Simulation summary

crystal	symmetry	case	method	remark	result	measured
AlAsGa4Sb4	I-4m2	-	HSE06	-	V/N 27.8 Å3/atom	-
Ag2AlSiZn4	P-6m2	-	HSE06	-	DOS within ~0.2 eV of E_F 0.261 states/eV per atom	-
CoGe2 (cobalt digermanide)	P-62m	-	mTASK	-	net magnetization 0.32 μB/atom	-
Bi2Ca3O2Sr2	P-4m2	-	MS2	doubtful: it includes the strain energy of another functional's geometry	mixing enthalpy with respect to P4/mmm Sr5Bi2O2 and P4/mmm Ca5Bi2O2 9.662 meV atom⁻¹	-
Bi3InSe6	R3m	-	rVV10	-	calculated lowest direct band-gap energy E_dir 0.344 eV	-
Al2AsIn2N2P	Pmm2	(100) in-plane biaxial strain of +1%	r2SCAN	-	DOS within ~0.2 eV of E_F 0.128 states/eV per atom; E_strained − E_unstrained 1.952 meV atom⁻¹; average in-plane stress (tensile positive) 1.776 GPa	-
Cu2GeHgSe2Te2	Fmm2	-	HSE06	-	V/N 26.1 Å3/atom	-
Sr2SeH2	P-3m1	-	BEEF-vdW	-	V/N 23.3 Å3/atom	-
Ge2LiNa3Se8Zn2	P1	-	PBEsol	-	static dielectric constant ε_0 9.3	-
AsAuKRb	P21/m	(010) in-plane biaxial strain of -1.5%	DSH	-	calculated band gap 2.03 eV	-
Ge5SSe2Te2	R3m	-	PET-OMAD-S (machine-learned potential)	-	V/N 23.1 Å3/atom	-
CuInLa2Si2	P-6m2	in the La2AgCuSi2 lattice	MS-PBEl	-	DOS within ~0.2 eV of E_F 0.691 states/eV per atom	-
RbLiSnCl6	P312	-1.6% biaxial strain in the (0001) plane	DD-r2SCANH	-	calculated band gap 6.70 eV	-
CaLa2Pd3	P4/mmm	-	HSE06	-	DOS within ~0.4 eV of E_F 0.494 states/eV per atom	-
PtS2Se2Sn	Pm	pressurized to 6 GPa	r2SCAN+D3(BJ)	-	lowest q = 0 optical phonon frequency ν_opt (minus sign if imaginary) 100.7 cm^-1	-
Ag2BiCl6Tl	R3	-	PBEsol	-	lowest q = 0 optical phonon frequency ν_opt (minus sign if imaginary) 34.55 cm^-1; average high-frequency dielectric constant 4.572; long-wavelength index of refraction (isotropic average) 2.138; birefringence Δn (n_e − n_o) -0.036	-
MnP-type platinum silicide	-	under uniaxial strain of +2% in the [001] direction	MACE-MPA-0 (machine-learned potential)	-	lowest q = 0 optical phonon frequency ν_opt (minus sign if imaginary) 23.94 cm^-1	-
D022 VPt3	I4/mmm	+0.75% uniaxial strain along [110]	PBEsol	-	DOS within ~0.2 eV of E_F 0.943 states/eV per atom; ⟨v_F⟩ 3.012 10⁵ m/s; electron spin polarization in an energy window around E_F 25.68 %; largest local spin magnetic moment μ_spin 0.478 Bohr magnetons; E_strained − E_unstrained 0.884 meV atom⁻¹; tension-positive uniaxial stress 2.564 GPa	unstrained VPt3 (phase not stated): ordered moment 1 μB (for V, 1.7 K, atomically ordered)
AcLuNa2Te4	P2/m	-	PBEsol	-	hole conductivity effective mass (directional harmonic mean) 0.356 m_e; isotropic shear modulus μ (Hill approximation) 17.29 GPa; Hill-averaged Young's modulus 43.45 GPa; Poisson's ratio (Hill) 0.256; longitudinal acoustic velocity (polycrystalline average) 2.949 km/s	-
Ba3Zn2P4	C2/m	-	HISS	without LO-TO splitting	highest optical phonon frequency at Γ 443 cm^-1	-
CdPt3	P4/mmm	-	rev-vdW-DF2	-	V/N 16.2 Å3/atom	-
CdSiS3	R-3	-	vdW-DF-C09	without LO-TO splitting	highest optical phonon frequency at Γ 454 cm^-1	-
CaH6LuNa	P-6	(0001) in-plane biaxial strain of -0.5%	PET-OMat-S (machine-learned potential)	-	V/N 10.8 Å3/atom	-
B2 MnNi	Pm-3m	under uniaxial strain of +1.5% in the [001] direction	rMS-RPBEl	-	net magnetization 2.36 μB/atom	-
S2Se3TeZn6	P1	under uniaxial strain of -1.5% in the [001] direction	PBEsol	-	V/N 21.9 Å3/atom	-
AlCaGa2Zn	I-4m2	-	r2SCAN	-	DOS within ~0.2 eV of E_F 0.190 states/eV per atom	-
PCl2Br	P1	on the lattice of AsCl2Br	r2SCAN+D3(BJ)	-	calculated band gap 2.94 eV	-
KLuO2	P63/mmc	-	r2SCAN	-	heat of formation -3.05 eV atom⁻¹	-
C3N3Ta2V4	P3m1	-	MACE-MPA-0 (machine-learned potential)	-	heat of formation -0.72 eV atom⁻¹	-
ordered Ge0.125Si0.875	Pm	-	PBEsol	-	a-axis length 6.351 Å; b 3.842 Å; cell parameter along the c axis 6.654 Å; crystallographic density D_x 2.753 g/cm^3; mean nearest-neighbour distance 2.351 Å; conventional unit-cell parameter β 90.00 deg	-
ordered Na0.5Li1.5Te	P-4m2	-	MACE-MPA-0 (machine-learned potential)	-	V/N 25.9 Å3/atom	-
Ag2MgS4Sb	I-42m	-	vdW-DF3-opt1	-	V/N 24.1 Å3/atom	-